First-principles data

Within r²SCAN+rVV10, HfSb2 (space group I4/mcm, No. 140) (face: (1 1 0), rich: Sb) is found to have an E_surf of the energetically preferred (110) termination in the Sb-rich limit of 0.78 J/m2.